{"formula": "Si(111) with a full monolayer of H in on-top sites", "case": "band of the rock of CH3 bonded to N (mixed with the rock of CH3 bonded to C; the lower in wavenumber of 2 such; 6 modes per cell) at the reacting site after the step Si-H* + Hf(NEtMe)4 → Si-Hf(NEtMe)3* + HNEtMe, 1.2 nm² per periodic cell", "xc": "r2SCAN+rVV10", "remark": "the product may have lower forms", "ω_harm (lowest mode of the band) [1/cm]": 1094, "highest harmonic frequency in the band [1/cm]": 1119, "ω_harm for an E-field along the surface normal [1/cm]": 1113, "harmonic vibrational wavenumber for polarisation in the surface plane [1/cm]": 1103}
{"formula": "surface-hydroxylated α-Al₂O₃(0001) with bridge-bonded OH at an areal density of 15.3 nm⁻²", "case": "band of the bend of OH bonded to two Al (the highest in wavenumber of 3 such; 5 modes per cell) at the reacting site before the step O-H* + MoF6 → O-MoF5* + HF, 1.4 nm² per periodic cell", "xc": "r2SCAN+rVV10", "remark": "such values missed their lab check in r2SCAN+rVV10", "ω_harm (lowest mode of the band) [1/cm]": 887, "highest harmonic frequency in the band [1/cm]": 969}
{"formula": "OH/H-terminated Ge(100)-(2×1) (one of each per dimer, all OH on the same side of the dimer row)", "case": "band of the Ge-H stretch of GeH bonded to three Ge (3 modes per cell) at the reacting site after the step O-H* + HfCl4 → O-HfCl3* + HCl, 1.3 nm² per periodic cell", "xc": "r2SCAN+rVV10", "remark": "the product may have lower forms", "ω_harm (lowest mode of the band) [1/cm]": 2095, "highest harmonic frequency in the band [1/cm]": 2106}
{"formula": "β-Si3N4(0001) with 6.0 NH2 and 6.0 NH per nm²", "case": "band of the symmetric C-H stretch of CH3 bonded to O (3 modes per cell) at the reacting site after the step N-H* + Hf(OMe)4 → N-Hf(OMe)3* + MeOH, 1.5 nm² cell", "xc": "r2SCAN+rVV10", "remark": "such values missed their lab check in r2SCAN+rVV10; the product may have lower forms", "ω_harm (lowest mode of the band) [1/cm]": 2924, "highest harmonic frequency in the band [1/cm]": 2932, "ω_harm for an E-field along the surface normal [1/cm]": 2932, "harmonic vibrational wavenumber for polarisation in the surface plane [1/cm]": 2924}